First-principles data

* Ru (No. 194), periodically ordered alloy containing 1 Ta_Ru per 16 Ru lattice sites, neutral Ru₁₅Ta supercell, space group P6̄m2, uniaxial tension along [0001], all other stress components relaxed: r2SCAN meta-GGA (remark: not checked against measurements; run without spin, though a magnetic state lies lower at the highest stress; earlier instabilities weren't tested; the pure host has one before its peak) ideal tensile strength (first maximum of the true stress) 40.5 GPa, engineering tensile strain at peak stress 11.2 %, relative change in theoretical tensile strength σth vs. the pure host -11.0 %
* Cu (Fm-3m), ordered alloy with Ni on 1 of 16 Cu sites, neutral Cu15Ni cell of symmetry Im-3m, in tension along [110], other stresses relaxed: DFT (PBEsol) (remark: not checked against measurements; earlier instabilities weren't tested) ideal tensile strength (first maximum of the true stress) 6.03 GPa, engineering tensile strain at peak stress 7.5 %, relative change in theoretical tensile strength σth vs. the pure host 6.3 %
* ZrC (No. 225), tensile loading in the [110] direction, uniaxial stress state: RPBE (remark: the same calculation in r2SCAN missed its lab check; in r2SCAN an instability sets in before the peak) ideal tensile strength (first maximum of the true stress) 48.4 GPa
* SiO₂ (No. 92), tetragonal α-cristobalite, [100] tension, other five stress components relaxed: r2SCAN meta-GGA (remark: this method missed its lab check) ideal tensile strength (first maximum of the true stress) 50.1 GPa, ideal strength to Young's modulus ratio 0.855
* Mo (No. 229), periodically ordered alloy containing 1 W_Mo per 16 Mo lattice sites, Mo₁₅W cell in Pm-3m, no net charge, uniaxial-stress tension in [100], other stress components zero: RPBE (remark: not checked against measurements; earlier instabilities weren't tested) ideal tensile strength (first maximum of the true stress) 27.3 GPa, engineering tensile strain at peak stress 12.5 %
* InN (No. 186), WZ, [21̄1̄0] tension, other σij = 0: RPBE (remark: the same calculation in r2SCAN missed its lab check) ideal tensile strength (first maximum of the true stress) 18.9 GPa